Simulation summary

- low-density a-InGaZnO<sub>4</sub> (ρ = 5.53 g/cm³), O atom (bonded to 2 In and 1 Zn; to 2 In and 2 Zn without the defect; 3.00 Å from the defect) at interstitial H (charge -1; as H on metal; nearest metals In at 1.7 Å, Ga at 2.9 Å, In at 2.9 Å, Ga at 3.4 Å and Ga at 3.5 Å): r²SCAN (remark: not checked against measurements; a learned potential made the glass; usually not the lowest form at this charge; includes a lasting rearrangement of the glass; without the cell's charged background, about 0.2 eV higher per unit of positive charge; with the core hole its sign may differ) initial-state O 1s binding energy relative to the average for oxygen in the defect-free film -0.59 eV, initial-state O 1s core-level binding energy shift relative to the same atom in the defect-free structure -0.42 eV